Calculated properties

compound, theory, result
anticotunnite Li2O, HSE06, "a-axis lattice thermal conductivity at room temperature (BTE, HSE06) 4.09 W m⁻¹ K⁻¹; lattice thermal conductivity along the b axis at room temperature from the Boltzmann transport equation with HSE06 3.90 W m⁻¹ K⁻¹; BTE-predicted c-direction phonon thermal conductivity κph at room temperature in HSE06 3.53 W m⁻¹ K⁻¹; phonon mean free path at which the normalized cumulative κL reaches 0.5 (BTE with HSE06, T = 300 K) 3.4 nm; directionally averaged lattice thermal conductivity κL of the isotopically pure crystal at room temperature from the HSE06 phonon BTE 3.87 W m⁻¹ K⁻¹; proportion of heat-carrying phonon scattering due to 4-phonon interactions at room temperature (Peierls-Boltzmann equation, HSE06 hybrid functional) 18.0 %"
chalcopyrite LiAlTe2, r2SCAN+rVV10, frequency of the lowest Γ-point optical mode 53 1/cm; highest Γ-point phonon frequency including LO–TO splitting 359 1/cm; mean polar phonon frequency 236 1/cm